Simulation summary

At the rev-vdW-DF2 level, the band of the O-H stretch of weakly hydrogen-bonded OH bonded to Si (the lower in wavenumber of 2 such; one mode per cell) at the reacting site before the step O-H* + SiH2I2 → O-SiH2I* + HI on α-cristobalite SiO2(101) surface with 4.9 single silanol groups per nm² (simulation cell of 1.6 nm²) shows a mean length of the stretching bonds of 0.981 Å.